Calculated properties

At the SCAN level, trigonal Al5NiAgRh [P3m1] (at 4 GPa) shows an electronic density of states near the Fermi level (within about 0.2 eV) of 0.216 states/eV per atom.
At the DFT-HSE06 level, cubic YB6 [Pm-3m] (+3% uniaxial strain along [111]) shows an electronic density of states near the Fermi level (within about 0.2 eV) of 0.101 states/eV per atom.